PBE0-D3(BJ)/SMD//B3LYP-D4 run on neutral aqueous hydrolysis of Si(OH)2F–OSiH3 (a cluster mimicking SiO2) at the Si–O bond, in water alone, 1 additional explicit solvent water, associative mechanism (remark: this method missed its lab check; in ωB97M-V/SMD it lies below a neighboring minimum, so is no barrier from that side) finished: Gibbs energy of the third transition state relative to the separated reactants (Si-O breaks, 25 °C) = 52.6 kJ/mol
transition-state theory on r²SCAN+rVV10 run on a-GeSe2, reaction Ge-Se + HF → Ge-F + H-Se of one molecule with one Ge-Se bond, attack on the Ge of an GeSe2 unit at one 2.56 Å bond chosen for a low saddle point, leaving Se shared by 2 Ge with a bridging angle of 111° (remark: not checked against measurements; a learned potential made the glass; other bonds change too; may be several orders of magnitude too high; no tunnelling or back reaction) finished: log10 of the rate constant in s⁻¹ (once the molecule is beside the bond, 25 °C) = 4.2, log10 of the rate per bond in s⁻¹ (in equilibrium with the gas at 1 bar, 25 °C) = -0.7
HSE06 ΔSCF on r²SCAN+rVV10 geometries run on hydroxylated monoclinic ZrO2(-111) surface (4.5 bridging OH/nm²), surface Zr atom (bonded to 6 O, and to O of the adsorbate; 1.6 Å below the adsorbate-free surface's top heavy atom) beside adsorbed atomic O, adsorption density 0.75 nm⁻² (remark: its lab check passed, but had no case like this; a bond of the surface opens; less sure for a transition metal in a compound) finished: core-level Zr 3d5/2 binding-energy shift (relative to the substrate's own line) = -0.04 eV
ωB97M-V/SMD//B3LYP-D4 run on fourth transition state in the aqueous cleavage of the Ge-N bond of GeF3-NHGe(OH)3 (a cluster model of the oxidised surface of a nitride of Ge) by OH⁻, 3 further explicit waters, etchant at 1 mol/L, associative path; at this point: 2 H transfers finished: Ge-N Wiberg bond order (bond to the leaving group) = 0.56, intrinsic atomic orbital charge on the central Ge = 1.77 e, intrinsic atomic orbital charge on the leaving N = -0.98 e
RPBE on rescaled rev-vdW-DF2 geometries run on Nb on one Si site 5.4 Å below the Si-terminated C49-TiSi2(021) surface, axis setting a < c < b (remark: the same calculation in rev-vdW-DF2 missed its lab check on pure metals; the real surface would probably be partly covered by its own adatoms) finished: substitution energy (Nb taken from solid Nb, Si returned to solid Si) = 1.18 eV
HSE06 run on zinc-blende InP [F-43m], defect pair of a cadmium dopant on an indium site and a carbon dopant on a phosphorus site, charge -1, spin 1/2, about C3v symmetry, nucleus: P with 3 In at 2.53 to 2.55 Å and 1 Cd at 2.56 Å, 4.3 Å from the atom with the most spin, mean of 3 alike finished: net spin on the atom (in its Voronoi cell) = 0.022 electrons, net s spin on the atom (in its PAW sphere) = 0.001 electrons, net p spin on the atom (in its PAW sphere) = 0.013 electrons
r2SCAN run on interstitial O near the interface of Al2SiO5 on GaN(0001), 4.6 Å into the amorphous Al2SiO5 from interface 2, the N face, (000-1), of GaN against Al2SiO5, bonded to 2 Al + 1 O at charge 0, bonded to 2 Al at charge -2, Fermi level at the VBM of GaN, against O2 molecules (remark: one site in one model; includes a wider rearrangement of the stack; the defect moves or rebonds away from this site; its depth differs with its charge; not checked against measurements) finished: formation energy (charge -2) = 2.01 eV
PBEsol run on Co [P6_3/mmc], [-12-10]-oriented step edge on the (10-10) face, vicinal surface: (30-31), unreconstructed, step height: one layer, terrace width: 11.9 Å, terrace termination: short d12, edge termination: lowest PBEsol energy, min. CN: 8 (Co) (remark: the same calculation in r2SCAN+rVV10 missed its lab check) finished: step formation energy per period = 319 meV, step formation energy per length = 129.8 meV/Å
r²SCAN+rVV10 run on clean GaAs(110), reaction Sn (adatom) + Ga (top layer) → Sn (top layer) + Ga (adatom) (incorporation of an adatom), 1.35 nm² cell finished: Bader charge of the Sn atom (as an adatom) = 0.37 e, Bader charge of the Sn atom (in the top layer) = 0.64 e
r2SCAN run on B1 MgO, defect pair of a magnesium-site vacancy and a scandium dopant on a magnesium site, lowest formation energy configuration for each q (remark: not checked against measurements) finished: relaxation volume (charge +1, Fermi level at the valence band top) = 4.4 Å³, relaxation volume (charge +1, Fermi level at the conduction band bottom) = 14.2 Å³
HSE06-D3(BJ)//r²SCAN+rVV10 with a CCSD(T) cluster correction run on hydrogen-terminated silicon (110) with one Si-H bond per top-layer atom, etch step (*Si)(*SiH)2SiBr + H2O(g) → (*Si)(*SiH)SiBr(OH) + *SiH2 (H2O breaking the Si-Si chain bond), in-plane cell area of 1.25 nm² (remark: r2SCAN+rVV10 missed its lab check on barriers) finished: activation barrier (from the adsorbed state) = 2.86 eV, transition-state energy (relative to the separated reactants) = 2.70 eV, reverse barrier = 1.99 eV
harmonic transition-state theory on optB88-vdW//rev-vdW-DF2 run on step MoO(OH)Cl2* + H* → MoOCl2* + H2O* on Mo5Si3(110) with Si termination (remark: the same calculation in rev-vdW-DF2 missed its lab check on barriers; close to its periodic image, so may depend on the cell's size; the barrier may be far too high, as the path may not begin at the reactant's lowest pose; only an estimate, as no saddle converged) finished: log10 of the backward rate constant in s⁻¹ (300 °C, per site at unit coverages) = 5.1